hydroxylated monoclinic HfO2(001), with 7.6 bridging OH per nm², band of the antisymmetric Hf-O stretch of O bonded to three Hf (the 2nd highest in wavenumber of 3 such; one mode per cell) at the reacting site before the step O-H* + (O)2HfCl2* → (O)3HfCl* + HCl (earlier: HfCl4 binds at O-H and loses Cl as HCl, then the grafted group loses Cl as HCl to another O-H; one surface proton had also moved), 1.1 nm² cell | r2SCAN+rVV10 (remark: such values missed their lab check in r2SCAN+rVV10) | ω$_{harm}$: 644 cm⁻¹ | ν̃_harm with H replaced by ²H: 648 cm⁻¹
(2×2)-O/Ru(0001), 0.25 ML in hcp hollow sites, band of the bend of CH bonded to two C and Ru (the 6th highest in wavenumber of 7 such; 4 modes per cell) at the reacting site after the step RuCp2 → Ru(C5H5)* + C5H5*, A$_{cell}$ = 1.0 nm² | r2SCAN+rVV10 (remark: such values missed their lab check in r2SCAN+rVV10; the product may have lower forms) | intensity-weighted average harmonic wavenumber: 900 cm⁻¹